First-principles data

Sr on Ba's site in NiAs-type BaO (space group P63/mmc) was studied in r2SCAN with HSE06 band edges, where its transition level above valence band (+1/0) equals 0.38 eV and its transition level below conduction band (+1/0) equals 3.43 eV.

Ge replacing Sn in Nb<sub>2</sub>NiRuSn<sub>2</sub> (space group I-42d) (in the growth that favours it most) was studied in r2SCAN with HSE06 band edges, where its formation energy with Fermi level at valence band top (charge 0) equals 0.42 eV.

Y<sub>3</sub>Pd<sub>4</sub> (10-11) (space group R-3) (top layer a half-occupied layer of Pd, then Pd and Y) was studied in r²SCAN, where its surface energy equals 1.40 J/m2.

Li on Ca's site in Ba2CaTeO6 (space group Fm-3m) was studied in r2SCAN with HSE06 band edges (remark: further charges may be stable), where its zero phonon line (electron capture at charge 0) equals 4.42 eV, its relaxation energy (electron capture at charge 0) equals 1.20 eV, its mean phonon energy (electron capture at charge 0) equals 52 meV, its lower bound on the Huang Rhys factor (electron capture at charge 0) equals 23.2, its classical barrier to nonradiative capture (electron capture at charge 0) equals 2.16 eV and its emission peak if radiative (electron capture at charge 0) equals 3.22 eV.

A random substitutional alloy of SrGa<sub>2</sub>Al<sub>2</sub>O<sub>7</sub> (space group C2/c) was studied in r²SCAN, where its formation energy equals -2.81 eV/atom.

ordered NiGe<sub>0.5</sub>Si<sub>0.5</sub> (10-1) (space group P2<sub>1</sub>/m) (top layer Ge, then Si) was studied in r²SCAN, where its work function equals 4.99 eV.

BaAgSeF (101) (space group P4/nmm) (top layer Se, then AgF) was studied in r²SCAN, where its surface energy equals 0.57 J/m2.

Within HSE, Li<sub>4</sub>TeO<sub>5</sub> (-111) (space group P-1) (top layer Li, then Li and O, from the bulk band edges) is found to have an ionization energy of 7.15 eV.

Within r2SCAN+rVV10 with HSE06 band edges, O replacing Cl in TaI<sub>2</sub>Cl<sub>3</sub> (space group P-1) (site 2i at 0.1 0.78 0.61) is found to have a zero phonon line (electron capture at charge 0) of 1.31 eV, a relaxation energy (electron capture at charge 0) of 0.61 eV, a mean phonon energy (electron capture at charge 0) of 19 meV, a lower bound on the Huang Rhys factor (electron capture at charge 0) of 32.3, a classical barrier to nonradiative capture (electron capture at charge 0) of 0.20 eV and an emission peak if radiative (electron capture at charge 0) of 0.70 eV.

Within r²SCAN, NiAs-type PtPb is found to have a calculated band gap of 0.00 eV.

Ge(SO<sub>3</sub>)<sub>2</sub> (010) (space group P2<sub>1</sub>/c) (top layer O, then O, S, O and Ge) was studied in r²SCAN, where its surface energy equals 0.65 J/m2.

Within HSE, the (100) surface of Zn5Te4S (space group Imm2) (ending in Zn5Te4S over Zn5Te4S, from the bulk band edges) is found to have an electron affinity of 3.56 eV.